Q: What does ωB97M-V/C-PCM//B3LYP-D4 give for the reaction of Ti(OH)$_{3}$-NH$_{2}$ (a model cluster for the oxidized titanium nitride surface) with H$_{2}$O$_{2}$ in water that breaks the Ti–N bond without O–O cleavage (3 additional explicit H₂O, etchant at 1 mol L⁻¹, path starting with binding of the new group at the metal center) (remark: this method missed its lab check; the change with temperature is unreliable; the metal has fewer neighbors than in many solids, so may react far more easily than its film; the metal may hold too few waters; ωB97M-V's barriers on metals are below measured ones)?
A: The log10(k$_{Eyring}$/s⁻¹) per bond at 80 °C with 1 mol/L etchant is 3.7.

Task: estimate the ωB97X-D3(BJ) result for gaseous RhO(OH)2⁻ (singlet, anion of: dihydroxooxorhodium) (remark: a ground state's spin is unsure).
Answer: zero-point vibrational energy (ZPVE) 0.792 eV, lowest harmonic vibrational frequency 118 cm⁻¹ and maximum harmonic vibrational wavenumber 3840 cm⁻¹

Task: estimate the HSE06 ΔSCF on r2SCAN geometries result for Mg on Zn's site next to a vacancy of Ga in InGaZnO4 in P2/m (Ga and Zn ordered in rows, charge -3, atom: O with 1 Ga at 1.79 Å, 1 Zn at 1.88 Å and 1 Mg at 1.99 Å, 2.0 Å from the defect) (remark: such values missed their lab check).
Answer: O 1s core-level shift relative to the same site in the perfect crystal -2.21 eV and O 1s core-level binding energy shift relative to the average over O sites in the perfect crystal -1.94 eV

Q: What does DFT-r2SCAN give for a Zn atom (with a share of the trapped electrons; neighbours O at 2.02, 2.10 and 2.18 Å; nearest metal Zn at 2.57 Å; 1.58 Å from the defect) at an O vacancy (charge 0; the missing O was bonded to 2 In and 2 Zn; nearest metals Zn at 1.6 Å, Zn at 1.9 Å, In at 2.1 Å, In at 2.5 Å and Ga at 3.4 Å) in amorphous 2:1:1 indium-gallium-zinc oxide (remark: a learned potential made the glass)?
A: The Δn$_{s}$ in the atomic sphere relative to the same atom without the defect is 0.08.

Task: estimate the optB88-vdW//r2SCAN+rVV10 result for tricarbonyl(1,3-cyclohexadiene)ruthenium adsorbed on a full inhibitor layer of (dimethylamino)trimethylsilane (bound by SiMe3(NMe2) → SiC5H14N* + ½ H2; 1.9 per nm²) on clean ruthenium (0001) surface (1.57 nm² supercell) (remark: not checked against measurements; it binds more strongly between the inhibitors).
Answer: energy of molecular adsorption, with negative values meaning bound -0.61 eV

Task: estimate the rev-vdW-DF2 result for SiH$_{2}$/c-TaN(100), clean surface, distorted (adsorbed without dissociation, 0.65/nm²) (remark: the thin slab distorts; the surface is metastable, as it has a lower form; a bond of the surface opens).
Answer: shortest adsorbate–surface Si–N distance 1.68 Å

Task: estimate the r2SCAN ΔSCF on r2SCAN+rVV10 geometries result for an O atom (bonded to C, and to Mg of the surface; accepting an H bond from O) of intact adsorbed acetylacetone (enol) on clean (100) surface of MgO (at a coverage of 0.71/nm²) (remark: at best metastable, as a reacted form is lower; less sure, as electrons probably drifted into a level that the hole pulls down).
Answer: O 1s core-level binding energy (CLBE, from the surface's pre-adsorption vacuum level, aligned to one measured peak) 537.07 eV, E$_{B}$(O 1s) − E$_{B}$(substrate O 1s) 3.20 eV and final-state contribution to the O 1s core-level shift relative to the substrate peak 0.19 eV

Q: What does RPBE//rev-vdW-DF2 give for the elementary step *Al(N(CH$_{3}$)$_{2}$)F → *Al(N(CH$_{3}$)$_{2}$) + *F on the Al termination of RuAl(100) (remark: this method puts whole depositions too far uphill)?
A: The ΔE of reaction with adsorbates at infinite separation is 0.18 eV.

Q: What does DFT-PBEsol give for interstitial O in a stack of orthorhombic Hf0.5Zr0.5O2 between W(001) electrodes with 6.0 more O per nm² (at interface 2, within the outer electrode plane, coverage 7.5×10¹³ cm⁻²) (remark: one site in one model; includes a wider rearrangement of the stack; not checked against measurements)?
A: The defect formation energy at the electrode Fermi level, referenced to O$_{2}$ molecules is -3.40 eV.

Task: estimate the B2GP-PLYP-D3(BJ)//ωB97X-D3(BJ) result for gaseous AlHEt2 (name: diethylhydridoaluminium).
Answer: vertical ionisation energy (VIE) 9.20 eV and adiabatic ionization energy 8.47 eV

Q: What does HSE06 on r2SCAN geometries (VASP) give for Ca on Ga's site at the intrinsic stacking fault on (111) in GaP in F-43m (charge -1) (remark: not checked against measurements; uncertain by about 0.005 eV from the potential step across the fault)?
A: The dopant segregation energy at the site closest to the fault plane, taken from the side of the polar fault with the lower dopant energy, negative values meaning segregation is favored is -0.178 eV.

Q: What does r2SCAN-D4/SMD//B3LYP-D4 give for the aqueous cleavage of the Si-N bond of SiF-NH at a corner of the cage Si4(NH)6, whose other corners bear H (a cluster model of silicon nitride) by HF2⁻ (3 further explicit waters, etchant at 1 mol/L, associative path) (remark: this method missed its lab check)?
A: The G(reactant complex) − G(separated reactants) at 25 °C is 24.1 kJ mol⁻¹, the ΔG‡(TS1) vs. separated reactants (Si–F formation + H transfer, 25 °C) is 30.3 kJ mol⁻¹, the free-energy difference at 25 °C (first intermediate, an adduct, minus separated reactants) is -32.6 kJ mol⁻¹, the Gibbs free energy change from the separated reactants to the second intermediate, an adduct, at 25 °C is -36.0 kJ mol⁻¹, the relative free energy of TS2 at 25 °C (Si-N cleavage, separated reactants taken as zero) is -32.1 kJ mol⁻¹ and the ΔG$_{PC}$ relative to isolated reactants (T = 25 °C) is -113.3 kJ mol⁻¹.